| Formula | System | Functional | Remark | BE(B 1s) relative to E_vac of the surface prior to adsorption (single-line experimental calibration) [eV] |
|---|---|---|---|---|
| clean monoclinic HfO2(001) surface | B atom (in BF2; bonded to 2 F, and to 2 O of the surface) of reacted BF3 (split into BF2 (on Hf and O) and F (on Hf)), coverage 0.95 × 10¹⁴ cm⁻² | HSE06 ΔSCF on r2SCAN+rVV10 geometries | its lab check passed, but had no case like this; the surface is metastable, as it has a lower form; other products may be lower | 199.13 |